Simulation summary

- MFM capacitor at 0 V (ferroelectric: Pca21 Hf$_{0.5}$Zr$_{0.5}$O$_{2}$ (111), both electrodes: Pt (111)), 6 cation planes thick, ordered alloy, fcc Pt strained to fit the film, abrupt single-domain model, polarization counted from cubic fluorite, with Al in place of all the outermost cations and 1/2 O removed for each outermost cation at its top interface, polarized toward the top interface: TASK on r2SCAN+rVV10 geometries (remark: not checked against measurements; an electrode reconstructed) out-of-plane electric field in the film (negative if it opposes the polarization) 3.6 MV/cm
- tetragonal barium titanate(110) surface (#99), tetragonal perovskite structure, 16.8 Å slab, relaxed in the 1×1 cell, a cut that shares one atomic plane's atoms between the two sides, with O outermost on both sides, for the O atom 2.44 Å below the outermost atom: r²SCAN (remark: in r2SCAN the structure is unstable, or nearly so, even before it's strained; may depend on the slab's thickness) outward displacement from the bulk site 0.12 Å, lateral displacement from the bulk site 0.22 Å, Bader charge -1.31 e, shortest O-Ti distance 1.903 Å
- unfunctionalized RuAl(110), ordered monolayer of the amine C8H19N (R-NH2 → RNH2*, R = octyl), 3.99 molecules per square nanometre, with 1 in the computational cell: optB88-vdW on rev-vdW-DF2 geometries (remark: not checked against measurements; r2SCAN+rVV10's magnetism here may be an artefact; noisy by about 0.05 eV) work function of the uncoated surface 4.92 eV
- cubic iridium (#225), decohesion at a (100) layer of interstitial hydrogen atoms, 27.08 H atoms/nm² (2 per primitive in-plane cell), charge-neutral supercell, cleaved between atomic layers 1.92 Å apart: PBEsol on rescaled r2SCAN geometries (remark: not checked against measurements; the guests by themselves already part the crystal) change in the rigid work of separation per H atom (from the pure crystal's) -1.58 eV, peak traction (in rigid separation, estimated at r2SCAN's peak opening) 0.60 GPa, relative change in the peak traction (from the pure crystal's, estimated at r2SCAN's peak opening) -98.8 %
- monoclinic hafnium oxide (#14), La-W pair (La$_\text{Hf}$–W$_\text{Hf}$), charge -2, spin 3/2, about C1 symmetry, nucleus: O with 3 Hf at 2.03 to 2.13 Å, 2.86 Å from the atom with the most spin: HSE06 net p spin on the atom (in its PAW sphere) 0.015 electrons
- SiF$_{4}$ on GaN(0001) terminated by a 3:1 mix of NH$_{2}$ and NH$_{3}$ on the top Ga atoms, molecularly adsorbed at 0.95 per nm²: rev-vdW-DF2//r2SCAN+rVV10 (remark: not checked against measurements; the slab has an unscreened polarization field) adsorption energy (negative if bound) -0.23 eV
- diamond-cubic germanium (#227), N-Sn pair (N$_\text{Ge}$–Sn$_\text{Ge}$), spin state with total moment 0 μB for defect charge +1 and 1 μB for defect charge 0: HSE06 (remark: such barriers missed their lab check, and real ones can be far lower) Marcus capture barrier (electron capture at charge +1) 1.29 eV, classical capture barrier from the configuration-coordinate curves (hole capture at charge 0) 0.64 eV, Marcus capture barrier (hole capture at charge 0) 0.79 eV
- hexagonal tantalum diboride (#191), Cr incorporated on the Ta sublattice (Cr$_\text{Ta}$): PBEsol on r2SCAN geometries (remark: not checked against measurements) solution energy (against bulk Cr and bulk Ta) 1.10 eV
- a-SiO$_{2}$ with 4.1 surface OH sites per nm², band of the torsion of CH3 bonded to C (mixed with the Hf-N stretch of N bonded to two C and Hf; one mode per cell) at the reacting site before the step (O)2Hf(NEtMe)2* + H2O → (O)2Hf(NEtMe)(OH)* + HNEtMe (earlier: Hf(NEtMe)4 binds at O-H and loses NEtMe as HNEtMe, then the grafted group loses NEtMe as HNEtMe to another O-H), cell area 1.5 nm²: GGA-PBEsol (remark: such values missed their lab check in r2SCAN+rVV10; one small patch, and a learned potential made the glass; less sure, as it couples to atoms that were held) harmonic wavenumber 291 cm-1
- chd adsorbed on Ru(0001) precovered with 11.8 F per nm², 1.02 nm² cell, chd: 1,3-cyclohexadiene: r2SCAN+rVV10//rev-vdW-DF2 (remark: the same calculation in rev-vdW-DF2 missed its lab check on clean surfaces; includes a transfer of charge that depends on the cell, and is probably overstated) adsorption energy (negative if bound) -1.24 eV
- Zr diffusion along the coincidence interface of Mo(110) with Ti-terminated TiN(111), matched at 14:13 surface cells, rotated by 0.8°, TiN strained by 0.2% and -2.7%: GGA-PBEsol (remark: the same calculation in r2SCAN missed its lab check; an idealized interface) activation energy including any defect formation (along [-111]) 4.19 eV, activation energy including any defect formation (along [1-12]) 4.19 eV, activation energy in the easiest direction minus the bulk's 0.01 eV, activation energy in the easiest direction minus the bulk's, plus the segregation energy 0.13 eV
- amorphous In-Ga-Zn-O (In:Ga:Zn = 1:2:1), O atom (bonded to 3 Ga; 2.85 Å from the defect) at interstitial H (charge +1; as a hydroxyl; nearest metals Ga at 2.3 Å, Ga at 2.4 Å, In at 2.8 Å, Ga at 2.9 Å and In at 3.0 Å): HSE06 on r2SCAN geometries (remark: such values missed their lab check; a learned potential made the glass; includes a lasting rearrangement of the glass; the sign means little, as η is near 1) quadrupole coupling C_Q of ¹⁷O 5.81 MHz